r²SCAN run on InGaZnO4 with an amorphous structure, O atom (bonded to 2 Ga and 1 Zn; 2.85 Å from the defect) at interstitial H (charge -1; as H on metal; nearest metals Ga at 1.9 Å, In at 1.9 Å, Ga at 3.2 Å, Ga at 3.2 Å and Ga at 3.4 Å) (remark: such values missed their lab check; a learned potential made the glass; usually not the lowest form at this charge; includes a lasting rearrangement of the glass) finished: ¹⁷O C_Q = 4.51 MHz, electric-field-gradient (EFG) asymmetry η = 0.49
LAK on r2SCAN geometries run on a-InGaZnO (In:Ga:Zn = 1:1:2), O atom (bonded to 1 Ga and 3 Zn; 3.46 Å from the defect) at interstitial H (charge -1; as a hydroxyl; nearest metals In at 2.5 Å, In at 2.6 Å, Zn at 2.6 Å, Zn at 2.8 Å and In at 2.9 Å) (remark: such values missed their lab check; a learned potential made the glass; metals trap two of the electrons, and in HSE06 such forms are almost never as stable as charge +1) finished: ¹⁷O C_Q = -2.17 MHz
LAK on r2SCAN geometries run on amorphous In-Zn oxide (In:Zn = 1:3), O atom (bonded to 2 In and 2 Zn; 3.73 Å from the defect) at interstitial H (charge +1; as a hydroxyl; nearest metals Zn at 2.4 Å, Zn at 2.4 Å, Zn at 2.4 Å, In at 2.5 Å and In at 2.7 Å) (remark: such values missed their lab check; a learned potential made the glass) finished: ¹⁷O C_Q = 0.98 MHz
r²SCAN run on Ga2O3 with an amorphous structure, O atom (bonded to 3 Ga at 1.80 to 1.90 Å), defect-free, quenched sample 4 (remark: such values missed their lab check; a learned potential made the glass) finished: ¹⁷O C_Q = 4.87 MHz, electric-field-gradient (EFG) asymmetry η = 0.28
LAK on r2SCAN geometries run on a-InGaZnO (In:Ga:Zn = 2:1:1), O atom (bonded to 1 In and 2 Ga; 2.91 Å from the defect) at interstitial H (charge -1; as a hydroxyl; nearest metals In at 2.8 Å, In at 2.8 Å, In at 2.9 Å, In at 3.0 Å and In at 3.1 Å) (remark: such values missed their lab check; a learned potential made the glass; it may ionize in a larger cell; metals trap two of the electrons, and in HSE06 such forms are almost never as stable as charge +1; includes a lasting rearrangement of the glass) finished: ¹⁷O C_Q = 4.53 MHz
HSE06 on r2SCAN geometries run on a-InGaZnO (In:Ga:Zn = 3:1:1), O atom (bonded to 4 In; 3.81 Å from the defect) at an O vacancy (charge +2; the missing O was bonded to 2 In, 1 Ga and 1 Zn; nearest metals Zn at 2.1 Å, In at 2.4 Å, Ga at 2.5 Å, In at 2.7 Å and Zn at 3.3 Å) (remark: such values missed their lab check; a learned potential made the glass; includes a lasting rearrangement of the glass) finished: ¹⁷O C_Q = -2.10 MHz
LAK on r2SCAN geometries run on a-InGaZnO (In:Ga:Zn = 4:2:3), O atom (bonded to 1 In, 1 Ga and 1 Zn; 2.80 Å from the defect) at an O vacancy holding one H (charge +1; as H on metal; the missing O was bonded to 2 In and 2 Ga; nearest metals Ga at 1.8 Å, Ga at 2.1 Å, In at 2.5 Å, In at 2.5 Å and Zn at 3.2 Å) (remark: such values missed their lab check; a learned potential made the glass) finished: ¹⁷O C_Q = 4.76 MHz
r²SCAN run on a-InGaZnO (In:Ga:Zn = 1:3:2), O atom (bonded to 2 Ga and 1 Zn; 2.90 Å from the defect) at interstitial H (charge -1; as a hydroxyl; nearest metals Ga at 2.4 Å, Zn at 2.6 Å, In at 3.0 Å, Ga at 3.1 Å and Zn at 3.3 Å) (remark: such values missed their lab check; a learned potential made the glass; metals trap two of the electrons, and in HSE06 such forms are almost never as stable as charge +1; includes a lasting rearrangement of the glass) finished: ¹⁷O C_Q = 5.15 MHz, electric-field-gradient (EFG) asymmetry η = 0.83
HSE06 on r2SCAN geometries run on a-In-Ga-O (cation ratio In:Ga = 1:1), O atom (bonded to 2 In and 1 Ga at 1.82 to 2.27 Å), defect-free, quenched sample 3 (remark: such values missed their lab check; a learned potential made the glass) finished: ¹⁷O C_Q = 6.18 MHz
HSE06 on r2SCAN geometries run on amorphous In-Ga-Zn oxide (In:Ga:Zn = 2:1:2), O atom (bonded to 1 In, 1 Ga and 1 Zn; 3.26 Å from the defect) at an O vacancy holding one H (charge +1; as H on metal; the missing O was bonded to 2 In, 1 Ga and 1 Zn; nearest metals Zn at 1.9 Å, In at 2.2 Å, Ga at 2.4 Å, In at 2.6 Å and Zn at 3.1 Å) (remark: such values missed their lab check; a learned potential made the glass) finished: ¹⁷O C_Q = 3.51 MHz
HSE06 on r2SCAN geometries run on amorphous In-Ga oxide (In:Ga = 3:1), O atom (bonded to 2 In and 1 Ga at 1.82 to 2.28 Å), defect-free, quenched sample 3 (remark: such values missed their lab check; a learned potential made the glass) finished: ¹⁷O C_Q = 1.65 MHz
r²SCAN run on a-InGaZnO (In:Ga:Zn = 5:1:3), O atom (bonded to 2 In and 2 Zn; 3.54 Å from the defect) at interstitial H (charge -1; as H on metal; nearest metals In at 1.8 Å, Zn at 1.9 Å, In at 2.3 Å, Ga at 2.5 Å and Zn at 3.4 Å) (remark: such values missed their lab check; a learned potential made the glass; usually not the lowest form at this charge; the sign means little, as η is near 1) finished: ¹⁷O C_Q = 2.36 MHz, electric-field-gradient (EFG) asymmetry η = 0.94